[r²SCAN] Tl2Ag2TiTe4 (P42/mcm): net magnetization = 0.0 μB per atom
[r²SCAN+rVV10] BaMg3GeBiI (P-3m1): net magnetization = 0.0 μB per atom
[r²SCAN] Ba9Nb7F53 (P1): net magnetization = 0.0 μB per atom
[r²SCAN+rVV10] Hf3Ga2Ge2SiTe (I-4m2): net magnetization = 0.0 μB per atom
[r²SCAN+rVV10] Cs2RbPd3In5 (P-6m2): net magnetization = 0.0 μB per atom
[r²SCAN] Ca3Ga (Pm-3m): net magnetization = 0.2 μB per atom
[r²SCAN] AcNiC2 (P41): net magnetization = 0.0 μB per atom
[r²SCAN] Ag7PdF4 (P2/m): net magnetization = 0.0 μB per atom
[r²SCAN+D4] CuAlO(OH)2 (P21): net magnetization = 0.0 μB per atom
[r²SCAN] Ni6RuZn (I41/amd): net magnetization = 0.6 μB per atom
[r²SCAN] Li6Al7O14 (R-3) (remark: the magnetic order is undecided): net magnetization = 0.0 μB per atom
[r²SCAN] Zr4Se5 (I4/m): net magnetization = 0.0 μB per atom
[HSEsol] MgAg7BeIn23As16Se16 (P-42m): net magnetization = 0.0 μB per atom
[r²SCAN+rVV10] K2ZrGe2O7 (C2/c): net magnetization = 0.0 μB per atom
[HSE06+D3] Sc2GaAlO6 (R3m): net magnetization = 0.0 μB per atom
[r²SCAN] NaRh4Si3 (P4/mmm): net magnetization = 0.0 μB per atom